[r²SCAN+rVV10] adsorbed BF₃ on the NH-terminated TiN(111) surface, with NH groups occupying all of the next N positions, associative (non-dissociative) adsorption at 1.08 nm⁻² (remark: an idealized termination): shortest bond from adsorbate B to surface N = 1.59 Å, shortest hydrogen bond (N-H···F, from the surface's H to the acceptor) = 2.00 Å, largest change in B-F bond length on adsorption = 0.098 Å
[rev-vdW-DF2] BF₃/c-TaN(100), clean surface, distorted, associative (non-dissociative) adsorption at 0.65 nm⁻² (remark: the thin slab distorts; the surface is metastable, as it has a lower form): shortest bond from adsorbate B to surface N = 1.51 Å
[r²SCAN+rVV10] BH₃ on a β-Si₃N₄(0001) substrate with NH₂ and NH areal densities of 6.0 and 6.0 nm⁻², respectively, associative (non-dissociative) adsorption at 0.67 nm⁻²: shortest bond from adsorbate B to surface N = 1.63 Å, largest change in B-H bond length on adsorption = 0.028 Å
[r²SCAN+rVV10] BF₃ on NH₂/H-terminated Si(100)-(2×1), one of each per dimer, with the NH₂ groups all on one side of the dimer row, associative (non-dissociative) adsorption at 0.85 nm⁻²: shortest bond from adsorbate B to surface N = 1.61 Å, largest change in B-F bond length on adsorption = 0.083 Å